formula; space group; system; method; density of states within about 0.2 eV of the Fermi level [states/eV per atom]
tetragonal Sr2Pt4Si3(100) surface; I-4m2; 6.2 Å thick film; DFT (PBEsol); 0.624